First-principles data

Compound & Symmetry & Case & Functional & Remark & Static dielectric constant ε$_{0}$ & measured \\
\hline
CsVN2 & Fd-3m & - & DFT (PBEsol) & doubtful & 53.8 & - \\
CaNbNO2 & P4mm & - & DFT (PBEsol) & - & 23.2 & - \\
TeO3 & R-3c & +0.8% biaxial strain in the (10-10) plane & DFT (PBEsol) & - & 15.0 & - \\
LaCuO$_{2}$ & #194 & - & DFT (PBEsol) & - & 12.3 & - \\
LiCd$_{2}$AlSe$_{4}$ & #82 & at 4 GPa & r2SCAN meta-GGA & - & 8.1 & - \\
CsIrSe$_{2}$ & #194 & on the lattice of CsIrS2 & r2SCAN meta-GGA & - & 10.7 & - \\
CsRbAgSb & #11 & - & DFT (PBEsol) & doubtful & 11.8 & - \\
InGa$_{6}$P$_{7}$ & #44 & +0.8% biaxial strain in the (001) plane & DFT (PBEsol) & - & 13.1 & - \\
MgCu$_{2}$HfTe$_{4}$ & #121 & -3% biaxial strain in the (001) plane & DFT (PBEsol) & doubtful & 12.8 & - \\
CdHgC4N4S4 & I-4 & - & r2SCAN meta-GGA & - & 6.7 & - \\
La$_{3}$Tl$_{3}$SeS$_{2}$Te$_{3}$ & #8 & - & r2SCAN meta-GGA & - & 19.5 & - \\
Mg$_{4}$SeTe$_{3}$ & #121 & -0.8% biaxial strain in the (001) plane & r2SCAN meta-GGA & - & 7.2 & - \\
K$_{2}$Ag$_{2}$TiS$_{4}$ & #21 & - & r2SCAN meta-GGA & - & 12.1 & - \\
TaAsO5 & P4/nmm & -3.6% uniaxial strain along [110], other dimensions held & DFT (PBEsol) & - & 16.7 & - \\
KRbTl$_{2}$O$_{2}$ & #8 & -1.6% biaxial strain in the (010) plane & DFT (PBEsol) & - & 10.3 & - \\
Ca$_{2}$ZnPAs & #36 & - & r2SCAN meta-GGA & - & 16.1 & - \\
Mg$_{4}$STe$_{3}$ & #8 & -1% biaxial strain in the (001) plane & DFT (PBEsol) & - & 7.9 & - \\
KGaSe$_{2}$ & #15 & +1.6% biaxial strain in the (001) plane & DFT (PBEsol) & - & 8.9 & - \\
In$_{2}$Al$_{3}$GaP$_{6}$ & #1 & - & r2SCAN meta-GGA & - & 10.8 & - \\
MgIn$_{2}$Se$_{2}$Te$_{2}$ & #5 & - & DFT (PBEsol) & doubtful & 11.4 & - \\
Pb$_{2}$Sb$_{2}$O$_{4}$BrCl & #38 & - & DFT (PBEsol) & - & 27.3 & - \\
ZrO2 & C2/m & - & DFT (PBEsol) & - & 16.5 & ZrO2 (phase not stated): static permittivity 25 (gate dielectric) \\
Sc$_{4}$GaN$_{5}$ & #71 & - & DFT (PBEsol) & doubtful & 69.1 & - \\
PbTi2SnO6 & Amm2 & - & r2SCAN meta-GGA & - & 32.3 & - \\
HfTiRuPtSb2 & Cc & +2.4% axial strain in the [010] direction & r2SCAN meta-GGA & doubtful & 25.5 & - \\
rock-salt BaO & Fm-3m & at 4 GPa & DFT (PBEsol) & - & 65.3 & BaO (Fm-3m) at ambient pressure: static permittivity 34 (at 248 and 333 K, 600 MHz) \\
YZnAsO & R-3m & - & DFT (PBEsol) & doubtful & 19.4 & - \\
Rb$_{4}$HClBr$_{2}$ & #10 & - & r2SCAN meta-GGA & - & 6.1 & - \\
Rb$_{6}$Cl$_{2}$I$_{3}$Br & #5 & - & r2SCAN meta-GGA & - & 6.0 & - \\
NaInS$_{2}$ & #5 & - & DFT (PBEsol) & - & 12.9 & - \\
Cs$_{2}$MgI$_{2}$Cl$_{2}$ & #139 & - & r2SCAN+D3(BJ)-ATM & - & 9.6 & - \\
Ag$_{2}$Li$_{2}$ZrO$_{4}$ & #12 & - & DFT (PBEsol) & - & 19.7 & - \\